## Si at the Σ7 (0001) twist GB in hcp Ru, most stable site, one solute atom per 1.33 nm²
r2SCAN meta-GGA results
shortest Si–Ru interatomic distance involving the solute: 2.41 Å
Bader partial charge of the Si impurity atom: 0.44 e
V<sub>Voronoi</sub> of the Si solute: 13.9 Å3